hybrid DFT (HSE06) run on h-boron nitride, C dopant on a B site neighboring a Mg dopant on a B site (CB–MgB), at the measured lattice, charge +1, spin 1/2, about C1 symmetry, nucleus: B with 3 N at 1.42 to 1.44 Å, 1.42 Å from the atom with the most spin (remark: in a test radical the isotropic part was over 25% off the all-electron value) finished: isotropic ¹¹B hyperfine coupling constant = -15.9 MHz, ¹¹B anisotropic hyperfine constant b (A∥ = a + 2b) = 3.61 MHz